Task: estimate the PET-MAD-S 1.6 (machine-learned potential) result for trigonal RbLiTeBr6 [P312].
Answer: minimum optical phonon frequency ω_min at the Γ point (imaginary modes negative) 32.99 cm^-1

Q: What does r2SCAN give for hexagonal Mg2ZnTe3 [P6_3/mcm]?
A: The enthalpy of formation is -0.8 eV atom⁻¹.

Q: What does MACE-MPA-0 (machine-learned potential) give for tetragonal Na2AgAsSe4 [I-4]?
A: The minimum optical phonon frequency ω_min at the Γ point (imaginary modes negative) is 19.49 cm^-1.

Task: estimate the MACE-MPA-0 (machine-learned potential) result for rhombohedral Mg4ZnO5 [R-3m].
Answer: G_Hill 94.50 GPa, Hill-averaged Young's modulus 235.1 GPa, elastic stiffness constant C11 301.2 GPa, elastic stiffness constant C12 85.53 GPa, elastic stiffness constant C13 71.49 GPa and elastic stiffness constant C33 317.1 GPa

Q: What does r2SCAN give for K2Ga2S2TeSe [Pm]?
A: The average electron effective mass is 0.32 mₑ.

Q: What does MACE-MPA-0 (machine-learned potential) give for 2H-YCuO2 [P6_3/mmc] (-0.5% biaxial strain in the (0001) plane)?
A: The volume per atom is 16 Å³ per atom.

Task: estimate the OFR2 result for triclinic Ti5Cr [P-1].
Answer: volume per atom 16 Å³ per atom

Task: estimate the HSE06 result for spinel zinc gallium oxide [Fd-3m].
Answer: computed VBM–CBM gap 4.4 eV

Task: estimate the PET-OMAD-S (machine-learned potential) result for Mg4Cd3O7 [I4/mmm].
Answer: bulk modulus B 141 GPa

Q: What does r2SCAN+D3(BJ)-ATM give for tetragonal In2Si [I4/mcm]?
A: The volume per atom is 22 Å³ per atom.

Measurements on unstrained H4NBr (phase II, disordered cubic (CsCl type), P-43m) find a highest zone-centre phonon of 3135 cm⁻¹ (single crystal, 300 K, F2 N-H stretch (nu3), highest Raman-active fundamental, Raman scattering).
Q: What does rVV10 give for gamma-H4NBr [P4/nmm] (+1.5% uniaxial strain along [100]) (remark: without LO-TO splitting)?
A: The highest optical phonon frequency at Γ is 3139 cm^-1.

Q: What does r2SCAN give for HfSi3C4 [P-4m2] (remark: doubtful)?
A: The static dielectric constant ε0 is 13.

Q: What does MACE-MPA-0 (machine-learned potential) give for tetragonal MgNiO2 [I4_1/amd] (+1% biaxial strain in the (001) plane) (remark: not the ground state)?
A: The volume per atom is 10 Å³ per atom.

Task: estimate the LAK result for Cs2CuPbF6 [Fm-3m].
Answer: computed VBM–CBM gap 0.0 eV

Q: What does MACE-MPA-0 (machine-learned potential) give for BaPdSn [P63/mmc]?
A: The elastic stiffness constant C44 is 14.24 GPa and the Poisson's ratio (Voigt–Reuss–Hill average) is 0.420.

Q: What does r2SCAN give for orthorhombic GaB4P4Sb [Imm2]?
A: The first-shell Sb bond distance (max.) is 2.217 Å.

Q: What does r2SCAN+D3(BJ) give for Ca2PbBr6 [C2/m] (-1.2% biaxial strain in the (001) plane)?
A: The a is 17.40 Å, the b-axis lattice constant is 4.237 Å, the lattice parameter c is 8.137 Å, the crystal density is 4.272 g/cm^3, the mean NN distance is 2.908 Å and the shortest center-to-vertex distance in the Br coordination polyhedron is 2.891 Å.

Q: What does r2SCAN give for rhombohedral Mg7ZnO8 [R-3m]?
A: The volume per atom is 9 Å³ per atom.

Q: What does r2SCAN give for monoclinic Ti2MoAl2 [C2/m]?
A: The electron-phonon coupling parameter is 0.454 and the electron mean free path (EMFP) at 300 K is 3.731 nm.

Task: estimate the r2SCAN result for orthorhombic HfZr4 [Immm] (-1% biaxial strain in the (010) plane).
Answer: volume per atom 23 Å³ per atom

Task: estimate the revTPSS result for InAlPSb [Pm] (remark: doubtful: the gap is so narrow that the bands may be inverted).
Answer: harmonic average of the effective mass of holes over crystal directions 0.368 mₑ

Task: estimate the PBEsol result for tetragonal Nb3Mo2Pd [P4/mmm].
Answer: volume per atom 16 Å³ per atom

Task: estimate the rVV10 result for tetragonal MgFePt2 [P4/mmm] (+0.5% biaxial strain in the (001) plane).
Answer: net spin moment 0.9 μB per atom

Task: estimate the PBEsol result for BaCa8As2P4 [P1].
Answer: volume per atom 28 Å³ per atom